Formula; Space group; System; Method; Result
Ti3SnPb2O9; P4/mmm; P = 4 GPa; r²SCAN; "lattice constant a 3.907 Å; length of lattice vector c 11.72 Å; ρ 7.617 g/cm3; mean nearest-neighbour (NN) spacing 2.112 Å; minimum distance from Ti to its nearest neighbors 1.940 Å; longest Ti–X distance (X = first-shell neighbor) 1.961 Å"
BiInRb2I6; Fm-3m; -; HSE; "lattice constant a 12.60 Å; ρ 4.176 g/cm3; mean nearest-neighbour (NN) spacing 3.361 Å"